Calculated properties

With r2SCAN+rVV10, we obtain for a substrate-free HfO2 film 3 cation layers thick, cut parallel to the (112) plane of the tetragonal P42/nmc crystal (pristine surface, fixed symmetry, indexed using lattice parameters 3.6, 3.6 and 5.2 Å) (remark: not checked against measurements) a parent-crystal ΔE vs. bulk monoclinic (P21/c) of 127.8 meV per cation. With r²SCAN, we obtain for an O atom (bonded to 1 Ga and 3 Zn; 3.21 Å from the defect) at an O vacancy (charge 0; the missing O was bonded to 2 In, 1 Ga and 1 Zn; nearest metals Ga at 1.5 Å, Zn at 1.8 Å, In at 2.0 Å, In at 2.5 Å and Zn at 3.3 Å) in InGaZnO4 quenched into the amorphous state at 3 K ps⁻¹ (remark: such values missed their lab check; a learned potential made the glass) a ¹⁷O quadrupolar coupling constant C_Q of 2.70 MHz and a ηQ of 0.47. With ωB97M-V//r2SCAN+rVV10, we obtain for the reaction O-SiMe2(NMe2)* + H2O → O-SiMe(NMe2)(OH)* + CH4 (co-reactant's ligand exchange; following O-H* + SiMe2(NMe2)2 → O-SiMe2(NMe2)* + HNMe2; the grafted Si is bonded to one O of the surface) on α-cristobalite SiO2(101) with 4.9 single silanols per nm² (1.63 nm² cell) (remark: r2SCAN+rVV10 missed its lab check on barriers; a higher saddle may lie on the way) an activation energy from the adsorbed state of 2.44 eV, an ETS relative to separated reactants of 1.75 eV and an Eb,rev referenced to the adsorbed products of 3.03 eV. Calculations on the ring cleavage of cyclo[BBB]* to give BBB* on the (10-15) facet of Ru with rev-vdW-DF2 (remark: not checked against measurements) yield an energy of reaction with all species adsorbed separately of -0.58 eV. With DD-PBE0 on HSE06 geometries, we obtain for N on Si's site next to Sn on Si's site in diamond cubic Si (Fd-3m) (charge 0, spin 1/2, about C3v symmetry, nucleus: Si with 1 N at 1.87 Å and 3 Si at 2.36 to 2.43 Å, 3.61 Å from the atom with the most spin, mean of 3 alike) (remark: the isotropic part lacks core polarization) an isotropic hyperfine constant a(²⁹Si) of 3.84 MHz and a ²⁹Si anisotropic hyperfine parameter b (with A∥ = a + 2b) of -1.97 MHz. Calculations on the gas-phase dissociative ionization e⁻ + BMe(NH3) → BMe⁺ + NH3 + 2 e⁻ with r2SCAN-D4//ωB97X-D3(BJ) (remark: not checked against measurements) yield a 0 K thermochemical threshold energy of 8.84 eV. Calculations on the reaction O-H* + HfCl4 → O-HfCl3* + HCl at a full inhibitor layer of ethanol (bound by EtOH + OH* → C2H5O* + H2O; 4.5 per nm²), less one molecule per cell, on hydroxylated (-111) surface of monoclinic ZrO2, with 4.5 bridging OH groups per nm² (surface cell area 1.33 nm², p = 10 Pa) with transition-state theory on HSE06-D3(BJ)//r2SCAN+rVV10 (remark: not checked against measurements; from a constrained structure, not a true saddle; the true top may be higher; with estimated vibrations) yield a log₁₀ of the net reaction rate per surface site (s⁻¹) at 150 °C, side reactions ignored of 4.1, a log₁₀ of the net reaction rate per surface site (s⁻¹) at 250 °C, side reactions ignored of 4.1 and a log₁₀ of the net reaction rate per surface site (s⁻¹) at 350 °C, side reactions ignored of 4.1. Calculations on the reaction Al(CH3)3F* → Al(CH3)3* + F* on Mo(111) with harmonic transition-state theory on rev-vdW-DF2 (remark: this method missed its lab check on barriers; the saddle is mainly another motion than the bond's breaking) yield a decadic logarithm of the forward rate coefficient in s⁻¹ at 200 °C of 10.6, a decadic logarithm of the forward rate coefficient in s⁻¹ at 300 °C of 10.9, a decadic logarithm of the forward rate coefficient in s⁻¹ at 400 °C of 11.1 and a 300 °C reverse rate constant per site at unit coverages, log10(k/s⁻¹) of 1.0. Calculations on the reaction Si-CH3 + H2O → Si-OH + CH4 of one molecule with one Si-CH3 bond in amorphous SiC:H with a hydrogen content of 42 at.% (simulation cell Si40C44H60) (at one 1.89 Å bond picked as typical, with the attacked Si bonded to 4 C, and the leaving C to 3 H and 1 Si at angles of 104°, 109° and 122° to the bond, in the product) with r2SCAN+rVV10 (remark: the glass is a bond-switching model) yield a distance between the attacked Si and the O of the molecule of 1.67 angstrom. With scalar-relativistic CCSD(T), we obtain for an isolated pair of neutral Sc and Se atoms (lowest electronic state found, relative to the separate atoms) (remark: not checked against measurements) a potential energy of interaction with the atoms 1.3 Å apart of 33.06 eV, a potential energy of interaction with the atoms 1.4 Å apart of 21.39 eV, a potential energy of interaction with the atoms 1.5 Å apart of 13.05 eV, a potential energy of interaction with the atoms 1.6 Å apart of 7.066 eV, a potential energy of interaction with the atoms 1.8 Å apart of 0.091 eV and a potential energy of interaction with the atoms 2 Å apart of -2.936 eV. With PBEsol ΔSCF on r2SCAN+rVV10 geometries, we obtain for an N atom (bonded to N and C, and to Rh of the surface) of intact adsorbed benzotriazole on bare Rh(111) (coverage 1.01 per nm²) (remark: not checked against measurements) a core-level N 1s binding-energy shift (relative to N bonded to N and C in gaseous benzotriazole, after adding the adsorbate-free surface's work function) of -1.21 eV. With r2SCAN-D4/SMD//B3LYP-D4, we obtain for the aqueous cleavage of the Si-N bond of Si(NH2)2(OH)-NHSiH3 (a cluster model of silicon nitride) by acetic acid (3 further explicit waters, etchant at 1 mol/L, associative path) (remark: this method missed its lab check) a G_rel (TS4, Si-O formation, 25 °C, zero at separated reactants) of -1.1 kJ mol⁻¹, a free energy of the adduct INT4 relative to the isolated reactants at 25 °C of -29.6 kJ mol⁻¹, a Gibbs energy change from the isolated reactants to the fifth transition state (H transfer) at 25 °C of 0.6 kJ mol⁻¹, a Gibbs free energy of the fifth intermediate (adduct) relative to the separated reactants at 25 °C of 0.6 kJ mol⁻¹, a Gibbs energy of the sixth transition state relative to the separated reactants (H transfer, 25 °C) of 4.6 kJ/mol and a G(Int6, adduct) − G(separated reactants) at 25 °C of 2.5 kJ mol⁻¹.